Simulation summary

Calculations on AlB12C6N10 (Amm2, #38) with r2SCAN meta-GGA yield a shear modulus of 87 GPa and a Young's modulus of 209 GPa.

Calculations on β-Cd3TeO6 with r2SCAN meta-GGA yield a volume of 13.5 Å³/atom.